Calculations on a (100)-oriented CaNiAgGe surface (P4/nmm) (7.9 Å thin film) with MS-B86bl (remark: doubtful: it includes the strain energy of another functional's geometry) yield a γ$_{surf}$ of 0.75 J m⁻².
Calculations on the (100) surface of AgInS2 (Pmn21) (10.3 Å film) with PBEsol yield a γ$_{surf}$ of 0.31 J m⁻².
Calculations on a (11$\bar{2}$0)-oriented SrAuBi surface (P6$_3$mc) (7.2 Å thin film) with PBEsol yield a γ$_{surf}$ of 0.68 J m⁻².
With PET-OMat-S+D3(BJ) (machine-learned potential), we obtain for a (010)-oriented ordered In$_{0.5}$Ga$_{0.5}$P surface (Cm) (10.0 Å thin film) a γ$_{surf}$ of 0.88 J m⁻².
With HSEsol, we obtain for a (101)-oriented HfV$_2$Ga$_4$ surface (I4/mmm) (4.0 Å thin film) (remark: doubtful: it includes the strain energy of another functional's geometry) a γ$_{surf}$ of 1.77 J m⁻².
With r2SCAN, we obtain for the (001) surface of TlTaSe3 (Pnma) (14.7 Å film) a γ$_{surf}$ of 0.13 J m⁻².
With PET-OMat-S (machine-learned potential), we obtain for the (001) surface of Au6Ag5Ge (Immm) (18.3 Å film) a γ$_{surf}$ of 0.86 J m⁻².
With mBEEF, we obtain for a (100)-oriented HfCoAs surface (Pnma) (9.6 Å thin film) (remark: doubtful: it includes the strain energy of another functional's geometry) a γ$_{surf}$ of 2.13 J m⁻².